Simulation summary

crystal, symmetry, theory, incompressibility [GPa]
Ti4ZnInC2, "P-6m2, no. 187", MACE-MPA-0 (machine-learned potential), 135
ordered AlSb0.5As0.5, "P4/mmm, no. 123", HSE06, 77